Computed values

Calculations on a vacancy of O next to a vacancy of O in wurtzite BeO [P63mc] (charge -2, atom: Be with 2 O at 1.76 Å and 4 Be at 2.10 to 2.26 Å, 1.2 Å from the defect) with r2SCAN ΔSCF (remark: such values missed their lab check, which had only other elements; functionals differ on Be's initial-state shifts) yield a Be 1s initial-state CLS vs. defect-free bulk of -2.36 eV and a final-state contribution to the Be 1s core-level shift relative to the perfect crystal of -1.45 eV.

Calculations on a platinum interstitial (Ptᵢ) in ordered Mg₀.₅Zn₀.₅Se [P-4m2, no. 115] (an ordered alloy) with r2SCAN+rVV10 with HSE06 band edges (remark: a lower state may be missing; a charge may not be stable; such peaks were too low in GaN) yield a PL band maximum ħω_max for radiative capture of a CBM electron in charge state +1 of 1.54 eV.

Calculations on the reaction Ni(tmeda)* → Ni* + tmeda* on Al-terminated NiAl(100) (tmeda: tetramethylethylenediamine) with r2SCAN+rVV10//rev-vdW-DF2 (remark: this method puts whole depositions too far uphill) yield an energy change of the surface reaction, each species adsorbed on its own of 0.38 eV.

Calculations on the gas-phase ion-pair formation e⁻ + Co(CO)2(NO)(PMe3) → Co(CO)(NO)(PMe3)⁻ + CO⁺ + e⁻ with ωB97M-V//ωB97X-D3(BJ) (remark: not checked against measurements; spin-contaminated) yield a minimum energy thermochemically required for the reaction at 0 K of 14.76 eV.

With ωB97M-V/SMD//B3LYP-D4, we obtain for the second intermediate in the aqueous cleavage of the Ge-N bond of GeF3-NH2 (a cluster model of the oxidised surface of a nitride of Ge) by HCl (3 further explicit waters, etchant at 1 mol/L, its parts already together, associative path; at this point: adduct) a Ge-N WBO (bond to leaving group) of 0.61, an IAO charge on the central Ge atom of 1.71 e, a net atomic charge of the leaving N from IAO population analysis of -0.76 e and a Wiberg bond index (WBI) for the new Ge-Cl bond of 0.87.

With LC-ωPBE-D3(BJ)/SMD//B3LYP-D4, we obtain for Ga–N bond cleavage in GaF₂(H₂O)-NHGa(OH)₂(H₂O) (a cluster model of GaN) by OH⁻ in aqueous solution (3 further explicit waters, etchant at 1 mol/L, hydrolysis) (remark: this method missed its lab check; includes the metal's uptake of water; the metal may hold too few waters; forms with a further bridge, which can be much lower, were left out) a relative Gibbs energy of the pre-reactive complex (25 °C, separated reactants as zero) of -47.9 kJ mol⁻¹, a relative Gibbs free energy of the Ga–N cleavage TS at 25 °C (separated reactants = 0) of 5.2 kJ mol⁻¹ and a Gibbs free energy change from the separated reactants to the product complex at 25 °C of -62.8 kJ mol⁻¹.

With DFT (r2SCAN), we obtain for Mg diffusion along the Σ13 (320)[001] symmetric tilt grain boundary in fcc Cu (remark: this method missed its lab check) a migration energy of the substitutional magnesium–copper vacancy complex along [001] of 1.27 eV, a migration energy of the substitutional magnesium–copper vacancy complex along [2-30] of 1.57 eV, a diffusion barrier of the Mg interstitial or interstitialcy along [001] of 1.36 eV and a diffusion barrier of the Mg interstitial or interstitialcy along [2-30] of 2.06 eV.

With r2SCAN on r2SCAN+rVV10 geometries, we obtain for the reaction Si-O + HCl → Si-Cl + H-O of one molecule with one Si-O bond in densified a-SiO₂ (at the bond with the lowest transition state found) (remark: barely checked against measurements; the glass is a bond-switching model; probably about 0.2 eV too low, to judge by coupled cluster on molecules; a higher saddle may lie on the way) an activation energy Ea from the lowest-energy pre-reaction state at the bond of 0.63 eV.

With r2SCAN ΔSCF on r2SCAN+rVV10 geometries, we obtain for a surface Ga atom (bonded to 4 O, and to S of the adsorbate; 1.9 Å below the adsorbate-free surface's top heavy atom) beside the adsorbed product of the step OH* + H2S → SH* + H2O on hydroxyl-covered β-Ga₂O₃(010) slab with 5.8 terminal and 5.8 bridging OH per nm² of surface (coverage 0.73 per nm²) (remark: its lab check passed, but had no case like this; the product may have lower forms) a binding energy offset of the gallium 2p3/2 photoemission peak from the substrate's own peak of 0.08 eV, a Ga 2p3/2 BE shift from the substrate line (initial-state part only) of 0.21 eV and a final-state (screening) contribution to the Ga 2p3/2 binding energy shift from the substrate line of -0.13 eV.

Calculations on a Ga atom (bonded to 4 O; 3.44 Å from the defect) at an O vacancy with one H 2.0 Å away (charge -1; as H on metal; the missing O was bonded to 1 In and 2 Ga; the metals nearest to the vacant site are Ga at 1.5 Å, In at 1.6 Å, Ga at 2.3 Å, Ga at 3.3 Å and Zn at 3.6 Å) in amorphous oxide with a metal composition of In:Ga:Zn = 1:4:1 with DFT (r2SCAN) (remark: such values missed their lab check; a learned potential made the glass; metals trap two of the electrons, and in HSE06 such forms are almost never as stable as charge +1; the sign means little, as η is near 1) yield a ⁷¹Ga quadrupole coupling constant (C_Q) of 4.4 MHz and an electric field gradient asymmetry parameter of 0.95.

Calculations on the decomposition of AlI₃* to AlI₂* + I* over aluminum-terminated Al₃Ta(110) with preadsorbed tantalum (17.9 atoms/nm²) (1.4 nm² cell) with rev-vdW-DF2 (remark: this method missed its lab check on clean surfaces' barriers; further bonds break past the saddle) yield an ETS relative to the gas-phase reactant of -4.23 eV and a ΔΔE_TS (covered − clean, each vs. gas phase) of -1.90 eV.

With ωB97M-V/SMD//B3LYP-D4, we obtain for the B-O hydrolysis step in the dissolution of borosilicate glass by liquid water (cluster model B(OH)₂-OSi(OH)₃) (4 further explicit waters, in pure water, associative path) (remark: this method missed its lab check; the change with temperature is unreliable) a Gibbs free energy barrier at 80 °C (largest rise from the reactants or any preceding minimum) of 67.8 kJ mol⁻¹, a log10 of the Eyring rate constant per bond (s⁻¹) in pure water at 80 °C of 2.8, a Gibbs free energy barrier at 160 °C (largest rise from the reactants or any preceding minimum) of 85.1 kJ mol⁻¹ and a log10 of the Eyring rate constant per bond (s⁻¹) in pure water at 160 °C of 2.7.

With r2SCAN+rVV10, we obtain for a shorted capacitor of polar (Pca21) Hf0.5Zr0.5O2 (001) between RuAl(110) electrodes (8 cation planes thick, ordered alloy, CsCl-type RuAl strained to fit the film, abrupt single-domain model, polarization counted from cubic fluorite, with 1 O added for each outermost cation at its top interface, polarized away from the top interface) (remark: not checked against measurements) a mean bulk cation–anion polar displacement along the out-of-plane direction of 0.29 angstrom.

Calculations on monoclinic (P21/c) Hf0.5Zr0.5O2 with Al on 9.38% of the cation sites and V on 9.38% of the cation sites (stress-free, one quasi-random Hf13Zr13Al3V3O64 cell) with hybrid DFT (HSE06) (remark: not checked against measurements) yield a calculated band gap (counting any defect levels) of 3.7 eV.

Calculations on substitutional lanthanum on the silicon site in the vicinity of the polar-face 4H-SiC/SiO₂ interface (3.0 Å into the amorphous SiO2 from interface 2, the C face, (000-1), of 4H-SiC against SiO2, at a site bonded to 1 C + 3 O) with hybrid DFT (HSE06) (remark: one site in one model; includes a wider rearrangement of the stack; not converged with the cell's size; this method missed its lab check; includes rebonding) yield a configuration coordinate displacement ΔQ for the +1/-1 transition of 8.3 amu^½ Å.

Calculations on a surface O atom (bonded to 3 La, and to Al of the adsorbate; 0.8 Å below the adsorbate-free surface's top heavy atom) beside the adsorbed product of the step O-AlMe2* + H2O → O-AlMe(OH)* + CH4 (earlier: AlMe3 monomer binds at O-H and loses Me as CH4) on hexagonal La₂O₃(0001) hydroxylated to 10.0 OH groups/nm² (coverage 0.83 per nm²) with PBEsol ΔSCF on r2SCAN+rVV10 geometries (remark: its lab check passed, but had no case like this; one of several forms of this termination; the surface is metastable, as it has a lower form; the substrate's O line converged slowly; the product may have lower forms; a little less sure, as it converged slowly) yield a binding energy offset of the oxygen 1s photoemission peak from the substrate's own peak of 0.69 eV.

With LAK on r2SCAN geometries, we obtain for a Ga atom (bonded to 4 O; 3.02 Å from the defect) at an O vacancy holding two H (charge 0; as two H on metals; the missing O was bonded to 2 In and 2 Ga; nearest metals Ga at 1.8 Å, In at 2.3 Å, Ga at 2.5 Å, In at 2.6 Å and Ga at 3.5 Å) in amorphous indium-gallium oxide (3:1 In:Ga) (remark: such values missed their lab check; a learned potential made the glass) a ⁷¹Ga quadrupole coupling constant (C_Q) of -12.9 MHz.

Calculations on a surface Ta atom (bonded to 10 Ta, and to O and C of the adsorbate; 0.1 Å above the adsorbate-free surface's top heavy atom; one of 5 alike) beside reacted W(CO)6 (split into C5O5W (on Ta) and CO (on Ta)) on bare Ta(110) (coverage 0.81 per nm²) with RPBE ΔSCF on r2SCAN+rVV10 geometries (remark: its lab check passed, but had no case like this; other products may be lower) yield a Ta 4f7/2 binding energy (referenced to the Fermi level, calibrated to one measured line) of 22.26 eV and a binding energy offset of the tantalum 4f7/2 photoemission peak from the substrate's own peak of 0.69 eV.

Calculations on the adsorbed product of the step O-H* + O-Zr(C5H5)(NMe2)2* → (O)2Zr(C5H5)(NMe2)* + HNMe2 (earlier: ZrCp(NMe2)3 binds at O-H and loses NMe2 as HNMe2) on hydroxylated α-Al₂O₃(0001) (15.3 bridging OH/nm²) (coverage 0.73 per nm²) with r2SCAN on r2SCAN+rVV10 geometries (remark: the product may have lower forms) yield a vacuum level with the adsorbate relative to that of the adsorbate-free surface of 0.46 eV.

With PBE0-D3(BJ)//ωB97X-D3(BJ), we obtain for the reactant complex (RC) of the protolysis RhF₅I(g) + HI(g) → RhF₄I₂(g) + HF(g) (doublet) (remark: not checked against measurements; spin-contaminated; a ground state's spin is unsure) a 298 K enthalpy referenced to the isolated reactants of -57.7 kJ mol⁻¹.

With CCSD(T)//ωB97X-D3(BJ), we obtain for the gas-phase dissociative electron attachment e⁻ + Hdmamp → dmamp + H⁻ (parent molecule: 1-dimethylamino-2-methyl-2-propanol, dmamp: 1-dimethylamino-2-methyl-2-propoxyl radical) (remark: not checked against measurements) a minimum energy thermochemically required for the reaction at 0 K of 3.83 eV.

With ωB97M-V/C-PCM//B3LYP-D4, we obtain for the oxidation of the silicon model compound SiH₂(SiH₃)–H at the Si–H bond with AcOOH in water (3 further explicit waters, etchant at 1 mol/L, an alternative to the lowest path found, multistep oxidation) (remark: this method missed its lab check) a Gibbs free energy barrier at 25 °C (largest rise from the reactants or any preceding minimum) of 153.9 kJ mol⁻¹.

Calculations on an O atom (neighbours Ga at 2.11 Å (which has 6 O), In at 2.12 Å (5 O), In at 2.18 Å (5 O), In at 2.31 Å (4 O); 3.44 Å from the defect) at an O vacancy holding one H (charge -1; as H on metal; the missing O was bonded to 2 In and 1 Ga; nearest metals In at 1.6 Å, Ga at 1.8 Å, In at 2.2 Å, In at 3.5 Å and In at 3.5 Å) in amorphous indium-gallium oxide (2:1 In:Ga) with DFT (r2SCAN) (remark: not checked against measurements; a learned potential made the glass; it may ionize in a larger cell; metals trap two of the electrons, and in HSE06 such forms are almost never as stable as charge +1; without the cell's charged background, about 0.2 eV higher per unit of positive charge; with the core hole its sign may differ) yield an O 1s binding energy shift without final-state effects, relative to the O average in the defect-free film of -0.08 eV and an initial-state chemical shift of the O 1s XPS binding energy from the same atom's defect-free value of 0.37 eV.

With harmonic transition-state theory on r2SCAN+rVV10//rev-vdW-DF2, we obtain for the reaction NiCl2* → NiCl* + Cl* on Si-terminated NiSi2(111) precovered with 7.8 H per nm² (1.15 nm² cell) (remark: the same calculation in rev-vdW-DF2 missed its lab check on clean surfaces' barriers; the layer rearranges into a higher form than its reference, and a lower one may exist) a log10 of the reactive uptake coefficient at 300 °C, excluding site blocking by the layer of 0.0.